How well do first-principles methods describe Li3CuO3 (P42/mnm)?

### Density
| source | value | notes |
|---|---|---|
| r2SCAN+rVV10 | 3.33 g/cm³ | calculated |
| DFT (PBE) | 3.165 g/cm³ | calculated |
| r2SCAN+U | 3.29 g/cm³ | calculated |
| r2SCAN meta-GGA | 3.29 g/cm³ | calculated |
| r2SCANh | 3.32 g/cm³ | calculated |
| lab | 3.17 g/cm³ | Li3AuO3 type, powder |

### Lattice constant a
| source | value | notes |
|---|---|---|
| DFT (PBE) | 8.771 Å | calculated |
| lab | 8.71 Å | Li3AuO3 type, powder, X-ray diffraction |

### Lattice constant c
| source | value | notes |
|---|---|---|
| DFT (PBE) | 3.611 Å | calculated |
| lab | 3.58 Å | Li3AuO3 type, powder, X-ray diffraction |